First-principles data

## ruthenium at a Σ3 (112)[11̄0] symmetrical tilt grain boundary in face-centered cubic iridium, dopant on Ir site, 1.38 dopant atoms/nm²
r²SCAN results
remark: the solute's site lies off the boundary plane
nearest-neighbor Ru-Ir distance (shortest): 2.65 Å
QTAIM (Bader) atomic charge of the Ru solute: 0.37 e
increase in normal expansion over the pure, solute-free grain boundary: -0.01 Å